Calculated properties

According to rev-vdW-DF2, one copper atom substituting for silicon in the uppermost plane of the silicon-terminated (112) face of tetragonal WSi2 has a z(Cu) − z(top atoms of clean surface) of 0.06 Å, a Cu displacement from the ideal lattice site of 0.11 Å, a Cu–Si NN distance of 2.52 Å, a Cu–W NN distance of 2.66 Å, a Cu Bader charge of -0.03 e and a maximal displacement magnitude among host atoms of 0.14 Å.

According to rev-vdW-DF2, Al/Co-terminated CoAl(110) with one Al atom 2.1 Å below the surface replaced by Cu has a z(Cu) − z(top atoms of clean surface) of -2.15 Å, a Cu displacement from the ideal lattice site of 0.03 Å, a Cu–Co NN distance of 2.40 Å, a Cu–Al NN distance of 2.78 Å, a Cu Bader charge of -0.14 e and a maximal displacement magnitude among host atoms of 0.05 Å.

According to rev-vdW-DF2, Cu in place of one Si atom in the top plane of the Ru/Si-terminated CsCl-type RuSi(110) surface has a z(Cu) − z(top atoms of clean surface) of 0.18 Å, a Cu displacement from the ideal lattice site of 0.18 Å, a Cu–Ru NN distance of 2.64 Å, a Cu–Si NN distance of 2.75 Å, a Cu Bader charge of 0.09 e and a maximal displacement magnitude among host atoms of 0.18 Å.

According to rev-vdW-DF2, the Rh(110) slab with a single Cu-for-Rh substitution at 1.2 Å depth has a z(Cu) − z(top atoms of clean surface) of -1.24 Å, a Cu displacement from the ideal lattice site of 0.04 Å, a Cu–Rh NN distance of 2.61 Å, a Cu Bader charge of 0.21 e and a maximal displacement magnitude among host atoms of 0.03 Å.

According to rev-vdW-DF2, Co/Si-terminated CoSi2(110) with one Co atom 1.9 Å below the surface replaced by Cu has a z(Cu) − z(top atoms of clean surface) of -1.92 Å, a Cu displacement from the ideal lattice site of 0.01 Å, a Cu–Si NN distance of 2.36 Å, a Cu Bader charge of -0.72 e and a maximal displacement magnitude among host atoms of 0.22 Å.

According to rev-vdW-DF2, Cu-substituted hexagonal MoSi2(10-11) (one Mo site, 1.2 Å below the Si-terminated surface) has a z(Cu) − z(top atoms of clean surface) of -1.31 Å, a Cu displacement from the ideal lattice site of 0.20 Å, a Cu–Si NN distance of 2.47 Å, a Cu Bader charge of -0.10 e and a maximal displacement magnitude among host atoms of 0.72 Å.

At the rev-vdW-DF2 level, the Ru(0001) slab with a single Cu-for-Ru substitution at 2.1 Å depth shows a z(Cu) − z(top atoms of clean surface) of -2.09 Å, a Cu displacement from the ideal lattice site of 0.04 Å, a Cu–Ru NN distance of 2.61 Å, a Cu Bader charge of 0.10 e and a maximal displacement magnitude among host atoms of 0.03 Å.

According to rev-vdW-DF2, the Ir(100) slab with a single Cu-for-Ir substitution at 1.8 Å depth (remark: the real surface reconstructs, unlike this one) has a z(Cu) − z(top atoms of clean surface) of -1.92 Å, a Cu displacement from the ideal lattice site of 0.10 Å, a Cu–Ir NN distance of 2.66 Å, a Cu Bader charge of 0.36 e and a maximal displacement magnitude among host atoms of 0.06 Å.

At the rev-vdW-DF2 level, substitutional Cu at the Mo site 2.4 Å below the Si-terminated Mo3Si(110) surface shows a z(Cu) − z(top atoms of clean surface) of -2.46 Å, a Cu displacement from the ideal lattice site of 0.13 Å, a Cu–Si NN distance of 2.39 Å, a Cu–Mo NN distance of 2.53 Å, a Cu Bader charge of -0.19 e and a maximal displacement magnitude among host atoms of 0.26 Å.

At the rev-vdW-DF2 level, Cu substituting for one Sc atom at a depth of 2.6 Å in Al/Sc-terminated Al3Sc(111) shows a z(Cu) − z(top atoms of clean surface) of -2.52 Å, a Cu displacement from the ideal lattice site of 0.08 Å, a Cu–Al NN distance of 2.79 Å, a Cu Bader charge of -0.54 e and a maximal displacement magnitude among host atoms of 0.13 Å.

At the rev-vdW-DF2 level, Cu in place of one Sc atom 2.6 Å below the Sc-terminated ScSi(010) surface (axes c < a < b) shows a z(Cu) − z(top atoms of clean surface) of -3.05 Å, a Cu displacement from the ideal lattice site of 0.72 Å, a Cu–Si NN distance of 2.43 Å, a Cu–Sc NN distance of 2.91 Å, a Cu Bader charge of -0.19 e and a maximal displacement magnitude among host atoms of 0.13 Å.

According to rev-vdW-DF2, substitutional Cu at the Nb site 0.7 Å below the Si-terminated NbSi2(10-12) surface has a z(Cu) − z(top atoms of clean surface) of -1.00 Å, a Cu displacement from the ideal lattice site of 0.25 Å, a Cu–Si NN distance of 2.40 Å, a Cu Bader charge of -0.10 e and a maximal displacement magnitude among host atoms of 0.88 Å.

At the rev-vdW-DF2 level, Cu-substituted Al3Ta(110) (Al-terminated, one Al → Cu, site depth 5.3 Å) shows a z(Cu) − z(top atoms of clean surface) of -5.38 Å, a Cu displacement from the ideal lattice site of 0.04 Å, a Cu–Al NN distance of 2.62 Å, a Cu–Ta NN distance of 2.89 Å, a Cu Bader charge of -0.88 e and a maximal displacement magnitude among host atoms of 0.12 Å.

At the rev-vdW-DF2 level, the Pd(100) slab with a single Cu-for-Pd substitution at 3.9 Å depth shows a z(Cu) − z(top atoms of clean surface) of -3.90 Å, a Cu displacement from the ideal lattice site of 0.02 Å, a Cu–Pd NN distance of 2.73 Å, a Cu Bader charge of 0.28 e and a maximal displacement magnitude among host atoms of 0.05 Å.

According to rev-vdW-DF2, Cu substituting for one Si atom at a depth of 4.2 Å in Si-terminated RhSi(011) (MnP structure) (shortest axis b, longest axis c) has a z(Cu) − z(top atoms of clean surface) of -4.25 Å, a Cu displacement from the ideal lattice site of 0.14 Å, a Cu–Rh NN distance of 2.51 Å, a Cu–Si NN distance of 2.52 Å, a Cu Bader charge of 0.06 e and a maximal displacement magnitude among host atoms of 0.20 Å.

At the rev-vdW-DF2 level, Al/Ni-terminated NiAl(110) with one Al atom 4.2 Å below the surface replaced by Cu shows a z(Cu) − z(top atoms of clean surface) of -4.18 Å, a Cu displacement from the ideal lattice site of 0.02 Å, a Cu–Ni NN distance of 2.52 Å, a Cu–Al NN distance of 2.81 Å, a Cu Bader charge of -0.13 e and a maximal displacement magnitude among host atoms of 0.06 Å.

At the rev-vdW-DF2 level, the Mo(111) slab with a single Cu-for-Mo substitution at 2.5 Å depth shows a z(Cu) − z(top atoms of clean surface) of -2.53 Å, a Cu displacement from the ideal lattice site of 0.08 Å, a Cu–Mo NN distance of 2.59 Å, a Cu Bader charge of -0.30 e and a maximal displacement magnitude among host atoms of 0.06 Å.

According to rev-vdW-DF2, one copper atom replacing a host atom 3.4 Å beneath the (100) face of ferromagnetic nickel has a z(Cu) − z(top atoms of clean surface) of -3.43 Å, a Cu displacement from the ideal lattice site of 0.02 Å, a Cu–Ni NN distance of 2.48 Å, a Cu Bader charge of 0.04 e, a change in the slab's magnetic moment of -0.9 μB and a maximal displacement magnitude among host atoms of 0.04 Å.

At the rev-vdW-DF2 level, one Cu atom filling a single Si vacancy in the uppermost plane of the Co/Si-terminated CoSi (100) facet shows a z(Cu) − z(top atoms of clean surface) of 0.08 Å, a Cu displacement from the ideal lattice site of 0.13 Å, a Cu–Co NN distance of 2.45 Å, a Cu–Si NN distance of 2.54 Å, a Cu Bader charge of -0.02 e and a maximal displacement magnitude among host atoms of 0.12 Å.

According to rev-vdW-DF2, the Cu_Al defect 5.5 Å beneath the Al-terminated (110) surface of γ-TiAl (indices given with respect to the four-atom unit cell) has a z(Cu) − z(top atoms of clean surface) of -5.56 Å, a Cu displacement from the ideal lattice site of 0.02 Å, a Cu–Al NN distance of 2.74 Å, a Cu–Ti NN distance of 2.82 Å, a Cu Bader charge of -1.16 e and a maximal displacement magnitude among host atoms of 0.08 Å.

According to rev-vdW-DF2, Cu-substituted TaSi2(10-12) (Si-terminated, one Si → Cu, site depth 4.2 Å) has a z(Cu) − z(top atoms of clean surface) of -4.10 Å, a Cu displacement from the ideal lattice site of 0.07 Å, a Cu–Si NN distance of 2.47 Å, a Cu–Ta NN distance of 2.67 Å, a Cu Bader charge of -0.33 e and a maximal displacement magnitude among host atoms of 0.16 Å.

According to rev-vdW-DF2, Cu substituting for one Rh atom at a depth of 2.3 Å in Al/Rh-terminated RhAl(110) has a z(Cu) − z(top atoms of clean surface) of -2.19 Å, a Cu displacement from the ideal lattice site of 0.06 Å, a Cu–Al NN distance of 2.61 Å, a Cu–Rh NN distance of 2.86 Å, a Cu Bader charge of -0.58 e and a maximal displacement magnitude among host atoms of 0.12 Å.

According to rev-vdW-DF2, Cu substituting for one Si atom at a depth of 5.0 Å in Ni/Si-terminated NiSi(010) (shortest axis b, longest axis c) has a z(Cu) − z(top atoms of clean surface) of -4.97 Å, a Cu displacement from the ideal lattice site of 0.05 Å, a Cu–Ni NN distance of 2.40 Å, a Cu–Si NN distance of 2.52 Å, a Cu Bader charge of 0.02 e and a maximal displacement magnitude among host atoms of 0.15 Å.